First-principles data

At the r²SCAN+rVV10 level, Pb2(IO3)F3 (space group Aem2) shows a mass density of 6.95 g/cm³, a formation energy with respect to competing phases of 49 meV per atom and an E_coh per atom of 3.68 eV/atom.